{"formula": "Pt2NiZn", "sg": "P4/mmm, no. 123", "case": "gold substituting for nickel, 1-in-8 replacement", "xc": "r2SCAN meta-GGA", "density of states within about 0.4 eV of the Fermi level [states/eV per atom]": 0.630, "spin polarisation near the Fermi level [%]": -36.40, "net spin moment of the cell [μB]": 8.671, "largest spin moment on one atom [μB]": 0.877}
{"formula": "Y5NiAu4", "sg": "P4/mmm, no. 123", "case": "(110) face, 5.0-Å-thick slab", "xc": "HISS", "calculated band gap [eV]": 0.00}
{"formula": "Fe3Al", "sg": "Fm-3m", "case": "Ti substituting for Al, 1 in 8", "xc": "PBEsol+DMFT", "largest lasting moment of a d shell in the paramagnet [μB]": 2.382, "largest instantaneous moment of a d shell [μB]": 2.655}
{"formula": "GeSi11", "sg": "P31m", "case": "neutral Si vacancy (site 1 of 5), 36-atom cell", "xc": "HSE06 hybrid DFT", "calculated gap between filled and empty levels [eV]": 0.000}
{"formula": "LaScNi10", "sg": "Pmmm, no. 47", "case": "neutral nickel-site vacancy (site 5 of 5), calculated in a cell of 24 atoms", "xc": "HSE06 hybrid DFT", "remark": "doubtful: the cells may be in different spin or electronic states, so their differences needn't come from the stated change", "density of states within about 0.4 eV of the Fermi level [states/eV per atom]": 0.327, "spin polarisation near the Fermi level [%]": -15.29, "net spin moment of the cell [μB]": 9.251, "largest spin moment on one atom [μB]": 0.992}
{"formula": "Ti3InS6", "sg": "P-3m1, no. 164", "case": "neutral sulfur-site vacancy (site 2 of 3), calculated in a cell of 30 atoms", "xc": "r2SCAN meta-GGA", "density of states within about 0.4 eV of the Fermi level [states/eV per atom]": 0.531}
{"formula": "HfPd5Zn", "sg": "P4/mmm, no. 123", "case": "neutral palladium-site vacancy (12-fold site), 28 atoms per supercell, pure elements as reference", "xc": "vdW-DF2", "remark": "doubtful: it includes the strain energy of another functional's geometry", "defect formation energy [eV]": 0.61}
{"formula": "LaC8", "sg": "P6/mmm, no. 191", "case": "(10-11) face, 12.7-Å-thick slab", "xc": "DFT-LDA", "density of states within about 0.2 eV of the Fermi level [states/eV per atom]": 0.182}
{"formula": "LaHf2Pd9", "sg": "P4/mmm, no. 123", "case": "gold substituting for palladium (site 1 of 4), 1-in-18 replacement", "xc": "OFR2", "density of states within about 0.4 eV of the Fermi level [states/eV per atom]": 0.113}
{"formula": "Ti7AlO12", "sg": "P1", "xc": "r2SCAN meta-GGA", "mean distance from Ti to its 6 nearest neighbours [Å]": 2.066}
{"formula": "Mn3Co", "sg": "I4/mmm, no. 139", "case": "neutral cobalt-site vacancy, calculated in a cell of 32 atoms", "xc": "r2SCAN meta-GGA", "density of states within about 0.4 eV of the Fermi level [states/eV per atom]": 1.146, "spin polarisation near the Fermi level [%]": -13.84, "net spin moment of the cell [μB]": 90.91, "largest spin moment on one atom [μB]": 3.347}
{"formula": "Ag3Sn", "sg": "P63/mmc", "case": "(10-10) surface, 10.3 Å film", "xc": "r2SCAN+rVV10", "remark": "doubtful", "work function [eV]": 4.40}